Simulation summary

Calculations on Lu2RhIr (space group Fm-3m) (wavelength: 633, thickness: 10) with r2SCAN, for the best-conducting or the mean polarisation yield a lowest plasmon energy (best-conducting or mean polarization) of 11.95 eV. Calculations on SrMg2Cd2 (space group I4/mmm) (wavelength: 282, thickness: 10) with r2SCAN+rVV10, for the best-conducting or the mean polarisation yield a lowest plasmon energy (best-conducting or mean polarization) of 8.74 eV. Calculations on ScNbC2 (space group R-3m) with r2SCAN, for the best-conducting or the mean polarisation (remark: above a zero of ε1 at 0.58 eV that is too damped to count) yield a lowest plasmon energy (best-conducting or mean polarization) of 16.23 eV. Calculations on PtAlO2 (space group P63/mmc) with r2SCAN, for the best-conducting or the mean polarisation yield a lowest plasmon energy (best-conducting or mean polarization) of 5.35 eV. With r2SCAN, for the best-conducting or the mean polarisation, we obtain for KRh2P2 (space group I4/mmm) a lowest plasmon energy (best-conducting or mean polarization) of 14.08 eV. Calculations on Cu5SnSb3 (space group Imm2) with r2SCAN+rVV10, for the best-conducting or the mean polarisation yield a lowest plasmon energy (best-conducting or mean polarization) of 15.28 eV. Calculations on Y5Ru2Ge (space group I4/mcm) (wavelength: 633, thickness: 10) with PBEsol, for the best-conducting or the mean polarisation (remark: above a zero of ε1 at 0.64 eV that is too damped to count) yield a lowest plasmon energy (best-conducting or mean polarization) of 12.53 eV. With r2SCAN, for the best-conducting or the mean polarisation, we obtain for Lu2PdZn (space group Fm-3m) a lowest plasmon energy (best-conducting or mean polarization) of 11.91 eV. With PBEsol, for the best-conducting or the mean polarisation, we obtain for YPd2Si2 (space group I4/mmm) (wavelength: 800, thickness: 10) (remark: above a zero of ε1 at 2.79 eV that is too damped to count) a lowest plasmon energy (best-conducting or mean polarization) of 15.65 eV. With r2SCAN, for the best-conducting or the mean polarisation, we obtain for Sc2WAlC2 (space group P63/mmc) (remark: above a zero of ε1 at 1.46 eV that is too damped to count) a lowest plasmon energy (best-conducting or mean polarization) of 16.85 eV. With r2SCAN, for the best-conducting or the mean polarisation, we obtain for Pt4Al5Si3 (space group P-43m) a lowest plasmon energy (best-conducting or mean polarization) of 2.56 eV. Calculations on Mo6IrSi (space group Pm-3) (wavelength: 633, thickness: 10) with r2SCAN, for the best-conducting or the mean polarisation yield a lowest plasmon energy (best-conducting or mean polarization) of 18.10 eV. With r2SCAN, for the best-conducting or the mean polarisation, we obtain for CaPdCd (space group P-62m) (wavelength: 633, thickness: 10) a lowest plasmon energy (best-conducting or mean polarization) of 7.24 eV. Calculations on Y3H4Cl2 (space group P-3m1) (wavelength: 633, thickness: 10) with PBE, for the best-conducting or the mean polarisation yield a lowest plasmon energy (best-conducting or mean polarization) of 11.81 eV and an interband onset energy (interband ε₂ = 1, best-conducting or average polarisation) of 0.61 eV. With r2SCAN, for the best-conducting or the mean polarisation, we obtain for Lu2Hf2TaAg3 (space group P4/mmm) (wavelength: 633, thickness: 10) a lowest plasmon energy (best-conducting or mean polarization) of 12.88 eV. With r2SCAN, for the best-conducting or the mean polarisation, we obtain for ScZrP (space group Pnma) (remark: above a zero of ε1 at 0.16 eV that is too damped to count) a lowest plasmon energy (best-conducting or mean polarization) of 17.81 eV.